{"formula": "ordered ZnTe₀.₁₂₅Se₀.₈₇₅", "sg": "F-43m, No. 216", "xc": "AMSET without the carriers' screening of phonons (r2SCAN's bands fitted to HSE06's, with spin-orbit coupling)", "electron mobility at 600 K (AMSET) [cm²/(V s)]": 154, "peak n-type thermoelectric power factor S²σ at 600 K from AMSET [μW/(cm K²)]": 4.4, "Seebeck coefficient calculated with AMSET at 600 K and an electron concentration of 10¹⁹ cm⁻³ [uV/K]": -155, "ZT at optimal n-type doping (T = 600 K, assumed κL)": 0.22, "AMSET-calculated n-type mobility at 600 K along the axis with the second-highest mobility [cm²/(V s)]": 154, "Fröhlich scattering rate for electrons in the pristine material at 600 K [per ps]": 74.1}
{"formula": "Ca₂Mn₃O₈", "sg": "C2/m, No. 12", "xc": "r2SCAN", "shear modulus [GPa]": 64, "Young's modulus (Y) [GPa]": 167}
{"formula": "Ag₂CdS₃SeSi", "sg": "Cm, No. 8", "xc": "r2SCAN+rVV10 with the gap of HSE06, with independent particles", "largest principal refractive index at 1550 nm": 2.50}
{"formula": "Co₁₂Lu₂P₇", "sg": "P-6, No. 174", "xc": "r2SCAN", "mean atomic volume [Å^3/atom]": 11.6}